Within r2SCAN meta-GGA, Ir3 La2 Pt1 Sb4 (P-4m2) is found to have a mean atoms-in-molecules (AIM) basin volume for La of 22.2 Å^3, a mean atoms-in-molecules (AIM) basin volume for Ir of 24.0 Å^3, a mean atoms-in-molecules (AIM) basin volume for Pt of 23.1 Å^3 and a mean atoms-in-molecules (AIM) basin volume for Sb of 20.6 Å^3.
Within r2SCAN meta-GGA, Cu1 Y8 (P-62m) is found to have a mean atoms-in-molecules (AIM) basin volume for Y of 30.1 Å^3 and a mean atoms-in-molecules (AIM) basin volume for Cu of 34.0 Å^3.